r²SCAN run on MnHf2 in Fd-3m, (331) surface finished: surface formation energy = 2.1 J m-2
r²SCAN run on Ti2ScN in Cmmm, (021) surface finished: work function φ = 3.2 eV